Simulation summary

GaRu2EuAs (space group I4mm), +1.5% isotropic strain within the (001) plane by PBE -> lattice constant a 4.367 Å, lattice constant c 10.02 Å, density 8.673 g/cm³, mean distance to the nearest neighbour 2.618 Å, shortest distance from Ru to its first shell of neighbours 2.430 Å, longest distance from Ru to its first shell of neighbours 2.491 Å